Compound  Symmetry  Theory  Remark  Energy relative to the composition-weighted average of Sc<sub>4</sub>Ni<sub>3</sub>In and Sc<sub>4</sub>Ni<sub>3</sub>Sn in their R-3m forms [meV per atom]
Sc<sub>8</sub>Ni<sub>6</sub>InSn intermetallic  P2/m  HSEsol+SOC  doubtful: the cell and its end members may not have kept one structure  -1.074